Computed values

Formula; Symmetry; System; Method; Result
potassium palladium platinum sulfide K4PdPtS4; No. 8; -; PET-OMat-S (machine-learned potential); bulk modulus B 33 GPa
Y6SbAs3Se2; No. 5; -; r2SCAN; atomic volume 25 A^3/atom
ZrSSe; P3m1; +3% biaxial strain in the (0001) plane, other dimensions held; rev-vdW-DF2; "strain energy Es 18.10 meV per atom; mean in-plane stress σ∥ (positive = tensile) 3.861 GPa"
lanthanum gallium indium oxide LaGaIn2O6; No. 148; -; PBEsol; bulk modulus B 128 GPa